Simulation summary

According to DFT-PBEsol, ZnCdTe₂ (P3m1) has a second-order elastic constant C33 of 86.89 GPa, a second-order elastic constant C44 of 14.70 GPa, a polycrystalline Poisson's ratio ν (Hill average) of 0.326, a polycrystalline longitudinal elastic wave velocity vl of 3.424 km s⁻¹, a shear sound speed (polycrystalline) of 1.739 km s⁻¹ and a θD^el of 184.7 K.
At the DFT-PBE level, wurtzite germanium carbide shows a lowest ω_opt(Γ) (< 0 if imaginary) of 151.9 1/cm, a mean clamped-ion dielectric constant of 8.037, an orientationally averaged refractive index in the long-wavelength limit of 2.835 and an extraordinary minus ordinary refractive index of 0.061.
According to DFT (LDA), MoWTe₄ (P6̄m2) (remark: doubtful: it includes the strain energy of another functional's geometry) has a formation energy per atom of -0.19 eV per atom.
At the DFT-PBEsol level, fluorite-type nickel disilicide shows an a-axis length of 5.390 Å, a theoretical density of 4.872 g/cm^3 and an average nearest-neighbour interatomic distance of 2.334 Å. As measured, it has a = 5.406 Å (cubic) and a density of 4.828 g/cm³ (X-ray).